{"compound": "R3m InGaZnO₄ with 11.1% of the In atoms replaced by Re (1.4×10²¹ cm⁻³)", "system": "Ga/Zn layer-ordered crystal, periodic neutral dopants, pristine r2SCAN cell, no SOC", "method": "r2SCAN meta-GGA", "remark": "the same calculation in HSE06 missed its lab check", "Fermi level above the valence band edge [eV]": 3.041, "rise of the absorption edge [eV]": 1.303, "optical effective mass of the electrons [m_e]": 0.523, "unscreened plasma energy [eV]": 1.90}
{"compound": "hydrogen transfer from adsorbed Ta(CH₃)₂(NH₂)Cl₂ to the N-terminated ε-TaN(10-11) surface to form adsorbed Ta(CH₃)₂(NH)Cl₂", "method": "r2SCAN+rVV10//rev-vdW-DF2", "remark": "this method puts whole depositions too far uphill; a bond is so stretched that an adsorbate may be little more than its pieces", "reaction energy (each species adsorbed separately) [eV]": -0.92}
{"compound": "Mo(110) (clean surface)", "system": "N atom (bonded to C and W, and to Mo of the surface; one of 2 alike) of intact adsorbed W(NtBu)2(NMe2)2, adsorbate coverage of 0.65 per nm²", "method": "PBEsol ΔSCF on r2SCAN+rVV10 geometries", "remark": "not checked against measurements; partly dissociated, with a bond stretched by over 18%; at best metastable, as a reacted form is lower", "core-level N 1s binding-energy shift (relative to N bonded to C and W in gaseous W(NtBu)2(NMe2)2, after adding the adsorbate-free surface's work function) [eV]": -0.36}
{"compound": "rearranged, otherwise bare β-Si₃N₄(0001) slab with Cl adatoms at an areal density of 5.3 nm⁻²", "system": "reaction HCl(g) → Cl(surface) + 1/2 H2(g), surface area of 1.50 nm² per cell", "method": "HSE06//r2SCAN+rVV10", "remark": "not checked against measurements; a rebuilt layer, which a real surface needn't reach; its edge-sharing tetrahedra may be unusually reactive", "mean reaction energy (from zero up to this coverage) [eV]": -1.16}
{"compound": "bare Co(0001)", "system": "ordered monolayer of the thiol C11H22S (R-SH → RS* + ½ H2, R = undec-10-enyl), 4.76 molecules per nm², 1 per cell", "method": "rev-vdW-DF2", "remark": "not checked against measurements", "reaction energy per molecule (from the uncoated surface and the gas, negative if favourable) [eV]": -2.53, "reaction energy per area (from the uncoated surface and the gas, negative if favourable) [eV/nm²]": -12.0, "work function of the uncoated surface [eV]": 5.22}
{"compound": "one additional He atom incorporated in an amorphous Ta₂N matrix", "system": "in one cell, at the highest saddle of the easiest endless path, with nearby atoms Ta 1.91, Ta 1.95, N 2.13, Ta 2.21 Å away, without zero-point energy", "method": "r2SCAN meta-GGA", "remark": "not checked against measurements; a cell of the glass isn't fully settled; the settled glass's own saddles weren't calculated, which makes the barrier unsure; for H in metallic glasses such barriers are mostly above the measured ones; a learned potential made the glass", "activation energy of permeation (per atom, from He gas) [eV]": 4.14, "activation energy of diffusion [eV]": 2.91}
{"compound": "wurtzite GaN", "system": "Mn-on-Ga substitution complexed with a Ge-on-Ga substitution, charge 0, spin 5/2, about C1 symmetry, nucleus: Ge with 4 N at 1.83 to 1.89 Å, part of the defect, 3.21 Å from the atom with the most spin", "method": "PBEsol on HSE06 geometries", "remark": "the isotropic part lacks core polarization", "isotropic ⁷³Ge hyperfine coupling a [MHz]": -2.52, "axial ⁷³Ge hyperfine coupling b (A∥ = a + 2b) [MHz]": -0.07}
{"compound": "oxygen vacancy near the interface of (0001)-oriented GaN with Al₂SiO₅", "system": "interface 1 between GaN (Ga face, (0001)) and amorphous Al₂SiO₅, 2.6 Å into the Al₂SiO₅, 2 Si nearest neighbours", "method": "HSE06 hybrid DFT", "remark": "one site in one model; a metastable level; includes a wider rearrangement of the stack; not converged with the cell's size; a lower structure may be missing; this method missed its lab check", "transition level above valence band of GaN (+2/+1) [eV]": 2.61, "transition level below conduction band of GaN (+2/+1) [eV]": 0.60, "transition level above valence band of amorphous Al2SiO5 (+2/+1) [eV]": 3.44, "transition level below conduction band of amorphous Al2SiO5 (+2/+1) [eV]": 2.28}
{"compound": "amorphous In-Ga-Zn-O (In:Ga:Zn = 1:4:1)", "system": "O atom (bonded to 2 Ga and 2 Zn; 2.75 Å from the defect) at an O vacancy holding one H (charge -1; as H on metal; the missing O was bonded to 1 In, 2 Ga and 1 Zn; nearest metals Zn at 2.1 Å, In at 2.2 Å, Ga at 2.2 Å, Ga at 2.8 Å and Zn at 3.1 Å)", "method": "r2SCAN meta-GGA", "remark": "not checked against measurements; a learned potential made the glass; it may ionize in a larger cell; metals trap two of the electrons, and in HSE06 such forms are almost never as stable as charge +1; without the cell's charged background, about 0.2 eV higher per unit of positive charge; with the core hole its sign may differ", "initial-state O 1s binding-energy shift (relative to its element's mean in the defect-free film) [eV]": -0.66, "initial-state O 1s binding-energy shift (relative to the same atom without the defect) [eV]": -0.26}
{"compound": "amorphous In-Ga-Zn-O (In:Ga:Zn = 3:2:1)", "system": "O atom (bonded to 2 In and 1 Ga; 3.15 Å from the defect) at interstitial H (charge -1; as H on metal; nearest metals Zn at 1.7 Å, In at 1.8 Å, In at 2.6 Å, In at 3.3 Å and Ga at 3.7 Å)", "method": "r2SCAN meta-GGA", "remark": "not checked against measurements; a learned potential made the glass; usually not the lowest form at this charge; without the cell's charged background, about 0.2 eV higher per unit of positive charge; with the core hole its sign may differ", "initial-state O 1s binding-energy shift (relative to its element's mean in the defect-free film) [eV]": 0.19, "initial-state O 1s binding-energy shift (relative to the same atom without the defect) [eV]": -0.20}
{"compound": "a-InGaZnO (In:Ga:Zn = 3:1:1) with one O atom replaced by F", "system": "O site, original bond lengths 1.91 Å (Zn), 2.02 Å (In), 2.03 Å (In)", "method": "HSE06 (relaxed in HSE06)", "remark": "a learned potential made the glass; not checked against measurements; one site in one model", "Fermi level, counted upwards from the conduction band minimum, at which the ion takes two electrons and parts into a neutral O vacancy and a distant ion (charge +1) [eV]": 0.30}
{"compound": "amorphous In-Zn oxide (In:Zn = 2:1)", "system": "O atom (bonded to 2 In and 2 Zn; to 1 In and 2 Zn without the defect; 3.04 Å from the defect) at interstitial H (charge -1; as a hydroxyl; nearest metals Zn at 2.5 Å, In at 2.6 Å, In at 2.6 Å, Zn at 2.7 Å and In at 2.9 Å)", "method": "LAK on r2SCAN geometries", "remark": "such values missed their lab check; a learned potential made the glass; it may ionize in a larger cell; metals trap two of the electrons, and in HSE06 such forms are almost never as stable as charge +1; includes a lasting rearrangement of the glass", "quadrupole coupling C_Q of ¹⁷O [MHz]": 1.77}
{"compound": "one additional C atom incorporated in an amorphous Ru₃₇Ta₃₇N₂₆ matrix", "system": "in one cell, at the highest saddle of the easiest endless path, with nearby atoms Ru 1.85, Ru 1.87, Ta 2.30, Ta 2.50, Ta 2.51 Å away", "method": "r2SCAN meta-GGA", "remark": "a learned potential made the glass", "imaginary vibrational frequency of C in the fixed host (lowest of three modes) [cm⁻¹]": 100, "vibrational frequency of C in the fixed host (middle of three modes) [cm⁻¹]": 393, "vibrational frequency of C in the fixed host (highest of three modes) [cm⁻¹]": 928}
{"compound": "gas-phase reaction Al(CH3)3 + B(OH)(OSiH3)2 → Al(OB(OSiH3)2)(CH3)2 + CH4", "system": "second reactant: a molecular model of boron's hydroxyl; surface modeled: silica", "method": "CCSD(T)//ωB97X-D3(BJ)", "remark": "not checked against measurements; the new group bends back onto the metal, which a surface may not allow", "reaction enthalpy at 298 K [kJ/mol]": -179.2}
{"compound": "clean In₂O₃(111) (bixbyite, space group Ia-3)", "system": "surface In atom (bonded to 5 O, and to F of the adsorbate; 1.2 Å below the adsorbate-free surface's top heavy atom; one of 4 alike) beside reacted ClF3 (split into ClF2 (on In and O) and F (on In)), adsorbate coverage of 0.56 per nm²", "method": "r2SCAN ΔSCF on r2SCAN+rVV10 geometries", "remark": "its lab check passed, but had no case like this; its calibration, in a metal, may not carry over; other products may be lower", "core-level In 3d5/2 binding energy (from the vacuum level of the adsorbate-free surface, calibrated to one measured line) [eV]": 449.48}
{"compound": "amorphous In-Ga-Zn-O (In:Ga:Zn = 2:3:1)", "system": "O atom (bonded to 1 In, 1 Ga and 1 Zn; 2.85 Å from the defect) at an O vacancy (charge +2; the missing O was bonded to 2 In, 1 Ga and 1 Zn; nearest metals In at 2.1 Å, Ga at 2.2 Å, In at 2.3 Å, Zn at 2.6 Å and In at 3.2 Å)", "method": "r2SCAN meta-GGA", "remark": "such values missed their lab check; a learned potential made the glass", "quadrupole coupling C_Q of ¹⁷O [MHz]": 3.26, "field-gradient asymmetry η": 0.25}
{"compound": "surface reaction CH₃N(CH₃)CHCH₂(a) → N(CH₃)₂(a) + CH₂CH(a) on NiSi(010) terminated by both Ni and Si atoms (cell with b < a < c)", "method": "r2SCAN+rVV10//rev-vdW-DF2", "remark": "not checked against measurements", "reaction energy (each species adsorbed separately) [eV]": -0.45}
{"compound": "bare W(110)", "system": "ordered monolayer of the carboxylic acid C12H25NO2 (R-COOH → RCOO* + ½ H2, R = 11-aminoundecyl), 4.04 molecules per nm², 2 per cell", "method": "rev-vdW-DF2", "remark": "this kind of calculation missed its lab check; such changes were mostly too negative; a carboxylate has bent over, and binds through its carbon too", "change in work function on coating [eV]": -2.22}
{"compound": "tetragonal P4mm PbTiO₃(001) slab between two VN(001) contacts held at the same potential", "system": "16 cation planes thick, ending in TiO2 below and PbO above, rock-salt VN strained to fit the film, abrupt single-domain model, polarized away from the top interface, at the interface that the polarization points away from", "method": "r2SCAN+rVV10", "remark": "not checked against measurements; the electrode is strained by up to 5.3%", "areal density of contacts from the film's O to the electrode's V [per nm²]": 6.6, "shortest length of contacts from the film's O to the electrode's V [Å]": 1.71, "mean length of contacts from the film's O to the electrode's V [Å]": 1.71, "areal density of contacts from the film's Pb to the electrode's V [per nm²]": 6.6, "shortest length of contacts from the film's Pb to the electrode's V [Å]": 3.24, "mean length of contacts from the film's Pb to the electrode's V [Å]": 3.24}
{"compound": "C_O with added H near the a-HfO₂/a-In₃GaZn₂O₈ interface", "system": "distance from interface 1 into the amorphous In₃GaZn₂O₈: 2.5 Å", "method": "TASK", "remark": "one site in one model; a metastable level in HSE06; the glass itself may hold the carrier; the passivant doesn't stay bonded at the defect; includes a wider rearrangement of the stack; its depth differs with its charge; the same calculation in HSE06 missed its lab check", "transition level above valence band of amorphous In3GaZn2O8 (+4/+3) [eV]": 1.20}
{"compound": "CH3F adsorbed on Hf/N-terminated HfN(100)", "method": "rev-vdW-DF2", "remark": "this method missed its lab check", "adsorption energy (negative if bound) [eV]": -0.48, "formation energy (against CH4(g), HF(g) and H2(g)) [eV]": 0.64}
{"compound": "silicon nitride wet-etch step in which water, aided by H₃PO₄, cleaves the Si-N bond of the model cluster Si(OH)₃-NHSiF₃ in aqueous solution", "system": "3 added explicit waters, c(etchant) = 1 mol/L, along the associative path", "method": "LC-ωPBE-D3(BJ)/SMD//B3LYP-D4", "remark": "this method missed its lab check", "Gibbs energy of the reactant complex relative to the separated reactants (25 °C) [kJ/mol]": 14.6, "Gibbs energy of the first transition state relative to the separated reactants (Si-O forms and H transfer, 25 °C) [kJ/mol]": 73.4, "Gibbs energy of the first intermediate relative to the separated reactants (adduct, 25 °C) [kJ/mol]": 59.9, "Gibbs energy of the second intermediate relative to the separated reactants (adduct, 25 °C) [kJ/mol]": 47.5, "Gibbs energy of the product complex relative to the separated reactants (25 °C) [kJ/mol]": 1.7}
{"compound": "magnesium- and hafnium-codoped wurtzite GaN, with 16.7% and 16.7% of cation sites occupied, respectively", "system": "ε = +2% (biaxial), (0001) film, Ga₃₂Mg₈Hf₈N₄₈ SQS supercell, collective wurtzite-to-wurtzite inversion via the layered-hexagonal geometry", "method": "r2SCAN+rVV10", "remark": "this method missed its lab check; real films switch at far lower fields", "intrinsic coercive field from the path's steepest slope (forward) [MV/cm]": 20.8, "intrinsic coercive field from the path's steepest slope (backward) [MV/cm]": 20.9}
{"compound": "ordered Ga₀.₇₅Al₀.₂₅P", "space_group": "P-43m, No. 215", "system": "Ni in an interstitial position, ordered alloy, elemental reference states for all atomic chemical potentials", "method": "rev-vdW-DF2 with HSE06 band edges", "remark": "a lower state may be missing; not checked against measurements", "formation energy with Fermi level in mid gap [eV]": 1.24, "most stable charge with Fermi level in mid gap [e]": 0.00}